Calculations on monoclinic Sc$_2$Zr$_3$Ge$_4$ in No. 14 with r2SCAN yield an elastic constant C$_{46}$ of -3.5 GPa.

Calculations on triclinic CaWON$_2$ in No. 1 with r2SCAN yield an elastic constant C$_{45}$ of 5.9 GPa, an elastic constant C$_{46}$ of -4.2 GPa and an elastic constant C$_{56}$ of -15.7 GPa.

With r2SCAN, we obtain for orthorhombic ZrTiIr in No. 74 an elastic constant C$_{44}$ of 81.9 GPa, an elastic constant C$_{55}$ of 89.9 GPa and an elastic constant C$_{66}$ of 77.5 GPa.

Calculations on cubic YbTl$_3$ in No. 221 with r2SCAN yield an elastic constant C$_{11}$ of 54.8 GPa, an elastic constant C$_{12}$ of 33.4 GPa and an elastic constant C$_{44}$ of 20.7 GPa.

Calculations on Sr3Ni2Zn2As4 in P-3m1 with r2SCAN yield an elastic constant C$_{11}$ of 136 GPa, an elastic constant C$_{12}$ of 47.2 GPa, an elastic constant C$_{13}$ of 36.9 GPa, an elastic constant C$_{33}$ of 107 GPa, an elastic constant C$_{44}$ of 32.7 GPa and an elastic constant C$_{14}$ of -4.5 GPa.

Calculations on Nb3W3Mo2 in Immm with r2SCAN yield an elastic constant C$_{44}$ of 81.3 GPa, an elastic constant C$_{55}$ of 84.2 GPa and an elastic constant C$_{66}$ of 137 GPa.

With r²SCAN+U, we obtain for szmikite (MnSO$_4$·H$_2$O) an elastic constant C$_{11}$ of 126 GPa, an elastic constant C$_{12}$ of 58.8 GPa, an elastic constant C$_{13}$ of 34.3 GPa, an elastic constant C$_{22}$ of 62.4 GPa, an elastic constant C$_{23}$ of 24.5 GPa and an elastic constant C$_{33}$ of 60.0 GPa.

With r2SCAN, we obtain for tetragonal Ni$_3$Rh in No. 139 an elastic constant C$_{11}$ of 308 GPa, an elastic constant C$_{12}$ of 184 GPa, an elastic constant C$_{13}$ of 180 GPa, an elastic constant C$_{33}$ of 319 GPa, an elastic constant C$_{44}$ of 139 GPa and an elastic constant C$_{66}$ of 145 GPa.

With r²SCAN+U, we obtain for MnHfV2O6 in P1 an elastic constant C$_{44}$ of 73.7 GPa, an elastic constant C$_{55}$ of 73.3 GPa, an elastic constant C$_{66}$ of 79.8 GPa, an elastic constant C$_{14}$ of 0.4 GPa, an elastic constant C$_{15}$ of 1.5 GPa and an elastic constant C$_{16}$ of -0.5 GPa.

Calculations on monoclinic BaNi$_2$Sb$_2$ in No. 12 with r2SCAN yield an elastic constant C$_{46}$ of 15.0 GPa.

With r2SCAN, we obtain for tetragonal FeNi$_4$Pt$_4$ in No. 139 an elastic constant C$_{11}$ of 354 GPa, an elastic constant C$_{12}$ of 147 GPa, an elastic constant C$_{13}$ of 190 GPa, an elastic constant C$_{33}$ of 300 GPa, an elastic constant C$_{44}$ of 115 GPa and an elastic constant C$_{66}$ of 65.4 GPa.

With r2SCAN, we obtain for monoclinic Sc$_5$AsS$_5$ in No. 12 an elastic constant C$_{46}$ of -0.9 GPa.

With r2SCAN, we obtain for orthorhombic Er$_3$Ag$_3$Ga$_8$ in No. 71 an elastic constant C$_{11}$ of 148 GPa, an elastic constant C$_{12}$ of 77.2 GPa, an elastic constant C$_{13}$ of 62.6 GPa, an elastic constant C$_{22}$ of 146 GPa, an elastic constant C$_{23}$ of 55.5 GPa and an elastic constant C$_{33}$ of 143 GPa.

With r2SCAN, we obtain for orthorhombic FeCo$_2$Sn$_3$ in No. 51 an elastic constant C$_{11}$ of 194 GPa, an elastic constant C$_{12}$ of 39.2 GPa, an elastic constant C$_{13}$ of 87.8 GPa, an elastic constant C$_{22}$ of 191 GPa, an elastic constant C$_{23}$ of 45.4 GPa and an elastic constant C$_{33}$ of 191 GPa.

With r2SCAN, we obtain for orthorhombic Y$_2$PtB$_{10}$ in No. 55 an elastic constant C$_{11}$ of 344 GPa, an elastic constant C$_{12}$ of 189 GPa, an elastic constant C$_{13}$ of 58.0 GPa, an elastic constant C$_{22}$ of 353 GPa, an elastic constant C$_{23}$ of 55.6 GPa and an elastic constant C$_{33}$ of 466 GPa.

Calculations on rhombohedral BaSrAsI in No. 160 with r²SCAN+rVV10 yield an elastic constant C$_{11}$ of 55.9 GPa, an elastic constant C$_{12}$ of 16.5 GPa, an elastic constant C$_{13}$ of 19.2 GPa, an elastic constant C$_{33}$ of 43.0 GPa, an elastic constant C$_{44}$ of 19.2 GPa and an elastic constant C$_{14}$ of 6.3 GPa.

Calculations on monoclinic C$_2$H$_4$N$_{12}$ in No. 14 with r²SCAN+rVV10 yield an elastic constant C$_{44}$ of 12.5 GPa, an elastic constant C$_{55}$ of 17.4 GPa, an elastic constant C$_{66}$ of 15.8 GPa, an elastic constant C$_{15}$ of -5.7 GPa, an elastic constant C$_{25}$ of 7.4 GPa and an elastic constant C$_{35}$ of -11.0 GPa.

With r2SCAN, we obtain for rhombohedral Sr$_3$AgSbO$_6$ in No. 167 an elastic constant C$_{11}$ of 163 GPa, an elastic constant C$_{12}$ of 74.4 GPa, an elastic constant C$_{13}$ of 58.0 GPa, an elastic constant C$_{33}$ of 218 GPa, an elastic constant C$_{44}$ of 46.8 GPa and an elastic constant C$_{14}$ of -6.1 GPa.

With r²SCAN+U, we obtain for sarcopside-type iron(II) phosphate an elastic constant C$_{44}$ of 54.6 GPa, an elastic constant C$_{55}$ of 40.0 GPa, an elastic constant C$_{66}$ of 34.7 GPa, an elastic constant C$_{15}$ of -23.2 GPa, an elastic constant C$_{25}$ of -14.1 GPa and an elastic constant C$_{35}$ of -12.0 GPa.

Calculations on orthorhombic sodium ferrate (Na$_2$FeO$_4$) in No. 63 with r²SCAN+U yield an elastic constant C$_{44}$ of 19.3 GPa, an elastic constant C$_{55}$ of 26.1 GPa and an elastic constant C$_{66}$ of 8.0 GPa.

With r²SCAN+rVV10, we obtain for monoclinic C$_4$H$_9$CuNO$_3$ in No. 14 an elastic constant C$_{11}$ of 26.4 GPa, an elastic constant C$_{12}$ of 9.1 GPa, an elastic constant C$_{13}$ of 11.0 GPa, an elastic constant C$_{22}$ of 30.4 GPa, an elastic constant C$_{23}$ of 22.1 GPa and an elastic constant C$_{33}$ of 51.1 GPa.

With r2SCAN, we obtain for monoclinic Ba$_3$Er$_2$Cu$_2$PtO$_{10}$ in No. 12 an elastic constant C$_{11}$ of 245 GPa, an elastic constant C$_{12}$ of 79.7 GPa, an elastic constant C$_{13}$ of 90.4 GPa, an elastic constant C$_{22}$ of 226 GPa, an elastic constant C$_{23}$ of 64.6 GPa and an elastic constant C$_{33}$ of 164 GPa.

Calculations on MgTi5S10 in P-1 with r2SCAN yield an elastic constant C$_{11}$ of 147 GPa, an elastic constant C$_{12}$ of 22.4 GPa, an elastic constant C$_{13}$ of 31.4 GPa, an elastic constant C$_{22}$ of 65.1 GPa, an elastic constant C$_{23}$ of 36.2 GPa and an elastic constant C$_{33}$ of 110 GPa.

Calculations on orthorhombic Mg$_2$AgGa$_3$ in No. 25 with r2SCAN yield an elastic constant C$_{11}$ of 78.4 GPa, an elastic constant C$_{12}$ of 46.7 GPa, an elastic constant C$_{13}$ of 38.8 GPa, an elastic constant C$_{22}$ of 104 GPa, an elastic constant C$_{23}$ of 65.0 GPa and an elastic constant C$_{33}$ of 122 GPa.

Calculations on tetragonal LaMnNiGe$_2$ in No. 119 with r2SCAN yield an elastic constant C$_{11}$ of 182 GPa, an elastic constant C$_{12}$ of 52.0 GPa, an elastic constant C$_{13}$ of 72.4 GPa, an elastic constant C$_{33}$ of 144 GPa, an elastic constant C$_{44}$ of 54.3 GPa and an elastic constant C$_{66}$ of 53.5 GPa.

With r2SCAN, we obtain for monoclinic Mg$_3$Al$_2$N$_4$ in No. 15 an elastic constant C$_{44}$ of 127 GPa, an elastic constant C$_{55}$ of 121 GPa, an elastic constant C$_{66}$ of 137 GPa, an elastic constant C$_{15}$ of 10.9 GPa, an elastic constant C$_{25}$ of -35.1 GPa and an elastic constant C$_{35}$ of 6.9 GPa.

Calculations on monoclinic Pd$_2$Zn$_6$Al in No. 12 with r2SCAN yield an elastic constant C$_{46}$ of 17.9 GPa.

With r2SCAN, we obtain for orthorhombic Sr$_6$Ag$_2$Al in No. 69 an elastic constant C$_{11}$ of 38.2 GPa, an elastic constant C$_{12}$ of 11.2 GPa, an elastic constant C$_{13}$ of 14.5 GPa, an elastic constant C$_{22}$ of 33.6 GPa, an elastic constant C$_{23}$ of 11.1 GPa and an elastic constant C$_{33}$ of 39.4 GPa.

With r²SCAN+U, we obtain for Gd5V2O12 in C2 an elastic constant C$_{44}$ of 56.8 GPa, an elastic constant C$_{55}$ of 73.8 GPa, an elastic constant C$_{66}$ of 68.8 GPa, an elastic constant C$_{15}$ of 8.2 GPa, an elastic constant C$_{25}$ of 5.6 GPa and an elastic constant C$_{35}$ of 4.5 GPa.

With r2SCAN, we obtain for tetragonal YMg$_4$Au$_5$ in No. 123 an elastic constant C$_{11}$ of 111 GPa, an elastic constant C$_{12}$ of 77.9 GPa, an elastic constant C$_{13}$ of 77.4 GPa, an elastic constant C$_{33}$ of 126 GPa, an elastic constant C$_{44}$ of 49.4 GPa and an elastic constant C$_{66}$ of 52.4 GPa.

Calculations on half-Heusler HfPtGe in F-43m with r2SCAN yield an elastic constant C$_{11}$ of 228 GPa, an elastic constant C$_{12}$ of 132 GPa and an elastic constant C$_{44}$ of 85.6 GPa.

Calculations on monoclinic Fe$_3$B$_7$O$_{14}$ in No. 9 with r²SCAN+U yield an elastic constant C$_{46}$ of -9.6 GPa.